Simulation summary

| compound | case | theory | remark | result |
|---|---|---|---|---|
| a-SiO2 with a surface fluorine concentration of 4.1 at./nm² | etch step (*O)SiF3 + FNO(g) → *ONO + SiF4(g) (FNO breaking the last Si-O back bond; once the site has reacted with 2 HF), at the silicon atom originally bound to fluorine at 1.56, 1.57 and 1.57 Å and to oxygen at 1.60 Å, with the 1.60 Å bond being cleaved, 1.45 nm² slab model | r2SCAN+rVV10 | this method missed its lab check on barriers; a lower path may exist; one patch of a glass that a learned potential made; one site of one small amorphous model; the surface is metastable, as it has a lower form | E(TS) − E(adsorbed reactants) 0.47 eV; ΔE_TS vs. isolated reactants 0.08 eV; E_a,rev (from adsorbed products) 0.09 eV |
| non-passivated silicon(111)-(2×2) bearing adatoms and rest atoms | etch step ClF3(g) → ClF2 (on 1 Si) + F (on 1 Si) (ClF3 breaking its Cl-F bond), 1.54 nm^2 surface supercell | r2SCAN+rVV10 | not checked against measurements; no saddle was found | ΔE‡ relative to the initial state 0.00 eV |